DFT results

Within PW6B95-D3(BJ)//ωB97X-D3(BJ), the product complex of the gas-phase abstraction ReCl5 + H → ReCl4 + HCl (quartet) (remark: not checked against measurements; strong spin-orbit coupling is left out) is found to have an enthalpy at 298 K relative to the separated reactants of -194.8 kJ/mol.
Within PW6B95-D3(BJ)//ωB97X-D3(BJ), the reactant complex (RC) for the ligand-exchange reaction MoCl4 + SiH(CH3)3 → MoHCl3 + SiCl(CH3)3 in the gas phase (in the S = 1 spin state) (remark: not checked against measurements) is found to have an enthalpy at 298 K relative to the separated reactants of -41.5 kJ/mol.